formula, space group, system, method, remark, result
monoclinic ZrO2, -, "N on the O site adjacent to Ta on the Zr site, charge +1, spin 1/2, on the O site with 3 Zr at a mean 2.09 Å, about C1 symmetry, nucleus: Zr with 6 O at 2.06 to 2.25 Å and 1 N at 2.18 Å, 2.18 Å from the atom with the most spin", DD-PBE0 on HSE06 geometries, this charge is never the stable one, net spin within the atom's Voronoi cell 0.002 electrons
hexagonal La2O3, P-3m1, "Hf on La's site next to a vacancy of La, charge -1, spin 1/2, about C1 symmetry, nucleus: La with 7 O at 2.36 to 2.86 Å, 2.86 Å from the atom with the most spin", HSE06, this charge is never the stable one; not fully relaxed, net spin within the atom's Voronoi cell -0.010 electrons; p-orbital spin population in the atom's PAW sphere -0.001 electrons; atomic d spin population ρd (PAW sphere) -0.005 electrons; f component of the site's PAW-sphere spin magnetisation -0.001 electrons
HfSiO4, "I41/amd, tetragonal", "Ge on the Hf site, charge +1, spin 1/2, about C1 symmetry, nucleus: O with 1 Si at 1.57 Å and 1 Hf at 2.08 Å, 2.56 Å from the atom with the most spin", r²SCAN on HSE06 geometries, -, net spin within the atom's Voronoi cell 0.105 electrons
wurtzite GaN, P63mc, "P on N's site next to P on N's site, charge +1, spin 1/2, about Cs symmetry, nucleus: Ga with 2 N at 1.87 Å and 2 P at 2.23 Å, 2.23 Å from the atom with the most spin", r²SCAN on HSE06 geometries, this charge is never the stable one, net spin within the atom's Voronoi cell 0.045 electrons
4H-SiC, -, "Ti on the Si site adjacent to an interstitial H atom, 4H polytype, charge 0, spin 1/2, on the quasi-cubic site of Si, about Cs symmetry, nucleus: Ti with 1 H at 1.78 Å and 5 C at 1.98 to 2.55 Å, part of the defect and with the most spin", DD-PBE0 on HSE06 geometries, this charge is never the stable one, net spin within the atom's Voronoi cell 0.719 electrons
cubic Y2O3, -, "Al on the Y site adjacent to Hf on the Y site, charge 0, spin 1/2, on the Y site with 6 O at a mean 2.28 Å and the Y site with 6 O at a mean 2.28 Å, about C1 symmetry, nucleus: Y with 6 O at 2.26 to 2.35 Å, 3.8 Å from the atom with the most spin", PBEsol on HSE06 geometries, -, net spin within the atom's Voronoi cell 0.111 electrons
HfO2, "Pca21, orthorhombic", "Zr on the Hf site adjacent to an O vacancy, charge +1, spin 1/2, on the O site with 3 Hf at a mean 2.10 Å, about C1 symmetry, nucleus: Hf with 7 O at 2.04 to 2.26 Å, 6.43 Å from the atom with the most spin", r²SCAN on HSE06 geometries, the electron may be partly the host's own, net spin within the atom's Voronoi cell 0.005 electrons
HfZrO4, Pc, "La on Zr's site next to Si on Hf's site, polar orthorhombic phase, Hf and Zr in alternate (001) planes, charge 0, spin 1/2, about C1 symmetry, nucleus: Si with 4 O at 1.66 to 1.70 Å, part of the defect, 2.81 Å from the atom with the most spin", DD-PBE0 on HSE06 geometries, "a lower, rearranged state exists", net spin within the atom's Voronoi cell -0.002 electrons
Ge, -, "As at a substitutional site adjacent to a monovacancy, at the measured lattice, charge -2, spin 1/2, about Cs symmetry, nucleus: Ge with 4 Ge at 2.45 to 2.49 Å, 4.32 Å from the atom with the most spin, mean of 2 alike", r²SCAN on HSE06 geometries, probably depends on the cell's size; sensitive to the k-mesh, net spin within the atom's Voronoi cell 0.035 electrons
zircon (ZrSiO4), -, "Al on the Si site adjacent to an O vacancy, charge +2, spin 1/2, about C1 symmetry, nucleus: Si with 4 O at 1.61 to 1.68 Å, 3.31 Å from the atom with the most spin", DD-PBE0 on HSE06 geometries, -, net spin within the atom's Voronoi cell 0.000 electrons
α-Al2O3, -, "Cl on the O site adjacent to Y on the Al site, charge +2, spin 1/2, about C1 symmetry, nucleus: Cl with 3 Al at 2.15 to 2.25 Å and 1 Y at 2.55 Å, part of the defect, 6.12 Å from the atom with the most spin", DD-PBE0 on HSE06 geometries, -, net spin within the atom's Voronoi cell 0.002 electrons
MgO, -, "Sc on the Mg site adjacent to Sc on the Mg site, charge 0, spin 1, about D2h symmetry, nucleus: Sc with 6 O at 2.17 to 2.25 Å, part of the defect and with the most spin, mean of 2 alike", HSE06, -, net spin within the atom's Voronoi cell 0.749 electrons; s contribution to the site's PAW-sphere spin magnetisation 0.015 electrons; p-orbital spin population in the atom's PAW sphere 0.023 electrons; atomic d spin population ρd (PAW sphere) 0.710 electrons
monoclinic Ga2O3, -, "Fe on the Ga site adjacent to Zn on the Ga site, charge 0, spin 2, on the Ga site with 4 O at a mean 1.84 Å and the Ga site with 6 O at a mean 2.00 Å, about C1 symmetry, nucleus: Fe with 6 O at 1.75 to 2.13 Å, part of the defect and with the most spin", r²SCAN on HSE06 geometries, -, net spin within the atom's Voronoi cell 3.399 electrons
rutile SnO2, -, "Mo on the Sn site, charge +1, spin 1/2, about D2h symmetry, nucleus: Sn with 6 O at 2.06 to 2.11 Å, 3.73 Å from the atom with the most spin, mean of 4 alike", HSE06, -, net spin within the atom's Voronoi cell 0.004 electrons; s contribution to the site's PAW-sphere spin magnetisation 0.003 electrons; p-orbital spin population in the atom's PAW sphere 0.002 electrons; atomic d spin population ρd (PAW sphere) 0.001 electrons
rutile (TiO2), -, "Ni on the Ti site, charge +1, spin 1/2, about C1 symmetry, nucleus: Ni with 6 O at 1.85 to 1.89 Å, part of the defect, 1.85 Å from the atom with the most spin", PBEsol on HSE06 geometries, this charge is never the stable one; the ground state is unsure, net spin within the atom's Voronoi cell 0.053 electrons
InP, -, "Si on the P site, charge 0, spin 1/2, about Cs symmetry, nucleus: In with 3 P at 2.55 to 2.59 Å and 1 Si at 2.56 Å, 2.56 Å from the atom with the most spin, mean of 2 alike", PBEsol on HSE06 geometries, sensitive to the k-mesh, net spin within the atom's Voronoi cell 0.011 electrons